Simulation summary

PBEsol predicts that SiSn in #187 has a cell volume per atom of 26.9 Å³ per atom.
PBEsol predicts that zinc-blende gallium arsenide in #216 has a lattice parameter a of 5.664 angstrom, a mass density of 5.288 g/cm3 and a nearest-neighbor distance averaged over all atoms of 2.452 angstrom. In experiments on GaAs (F-43m), a = 5.653 Å (zincblende, 300 K) and the density is 5.31 g/cm³ (cubic, 298 K).